FeRhCoGa (space group F-43m), (110) surface, 4.1 Å film
functional: HISS
remark: doubtful: it includes the strain energy of another functional's geometry
surface energy σ: 1.94 J m⁻²

Hf2CrN3(001) surface (space group No. 71), 9.2 Å thick
functional: PET-OMat-S (machine-learned potential)
surface energy σ: 2.25 J m⁻²

Sc6Ir5Pt(010) surface (space group No. 65), 19.9 Å thick
functional: r2SCAN+SOC
surface energy σ: 2.10 J m⁻²

Cd3Zn2SSe4 (space group R3m), (11-20) surface, 4.1 Å film
functional: DFT-PBEsol
surface energy σ: 0.30 J m⁻²

SrAu6Si(10-10) surface (space group No. 166), 9.7 Å thick
functional: r2SCAN+rVV10
remark: doubtful: it includes the strain energy of another functional's geometry
surface energy σ: 0.83 J m⁻²

CoPt2Ni (space group R-3m), (11-20) surface, 6.7 Å film
functional: DFT-r2SCAN
surface energy σ: 2.12 J m⁻²

LaYAg2 (space group Fm-3m), (110) surface, 13.0 Å film
functional: r2SCAN+SOC
remark: doubtful: it includes the strain energy of another functional's geometry
surface energy σ: 0.92 J m⁻²

ScRh4 (space group I4/m), (110) surface, 12.9 Å film
functional: DFT-HSE06
remark: doubtful: it includes the strain energy of another functional's geometry
surface energy σ: 2.58 J m⁻²

Nb2Ni7 (space group C2/m), (001) surface, 17.6 Å film
functional: rMS-RPBEl
remark: doubtful: it includes the strain energy of another functional's geometry
surface energy σ: 2.49 J m⁻²

Ti2TaGe6(001) surface (space group No. 21), 13.5 Å thick
functional: DFT-PBEsol
surface energy σ: 1.79 J m⁻²

MgCuAs(11-20) surface (space group No. 156), 8.2 Å thick
functional: r2SCAN+D3(BJ)-ATM
surface energy σ: 1.03 J m⁻²

Ag8Ge(100) surface (space group No. 139), 4.3 Å thick
functional: PET-OMat-S (machine-learned potential)
surface energy σ: 0.87 J m⁻²

NbNi2Sn (space group Fm-3m), (110) surface, 13.0 Å film
functional: DFT-HSE06
remark: doubtful: it includes the strain energy of another functional's geometry
surface energy σ: 1.70 J m⁻²

Sc5Sb4S(001) surface (space group No. 139), 14.2 Å thick
functional: DFT-r2SCAN
surface energy σ: 0.60 J m⁻²

SrAsH (space group P21/m), (110) surface, 9.5 Å film
functional: PET-OMat-S (machine-learned potential)
surface energy σ: 0.28 J m⁻²

MgZnSi2O6(001) surface (space group No. 15), 9.9 Å thick
functional: MACE-MPA-0 (machine-learned potential)
surface energy σ: 1.19 J m⁻²

BaGeAs2 (space group I-42d), (110) surface, 13.2 Å film
functional: r2SCAN+D3(BJ)-ATM
surface energy σ: 0.54 J m⁻²

Y5TeSe5 (space group C2/m), (100) surface, 12.2 Å film
functional: DFT-r2SCAN
surface energy σ: 1.24 J m⁻²

CoNiCu2(11-20) surface (space group No. 166), 6.2 Å thick
functional: HISS
remark: doubtful: it includes the strain energy of another functional's geometry
surface energy σ: 1.32 J m⁻²

Pb3SeTe2(010) surface (space group No. 59), 6.4 Å thick
functional: PET-OMAD-S (machine-learned potential)
surface energy σ: 0.15 J m⁻²

MgSc2Hf(10-10) surface (space group No. 166), 9.2 Å thick
functional: DFT-r2SCAN
surface energy σ: 1.38 J m⁻²

WPt2Cu(110) surface (space group No. 123), 5.9 Å thick
functional: PET-MAD-S 1.6 (machine-learned potential)
surface energy σ: 2.62 J m⁻²

Sc3CAs(100) surface (space group No. 63), 5.3 Å thick
functional: DFT-r2SCAN
surface energy σ: 1.78 J m⁻²

ZrTiNbN3(110) surface (space group No. 107), 8.8 Å thick
functional: DFT-r2SCAN
surface energy σ: 1.35 J m⁻²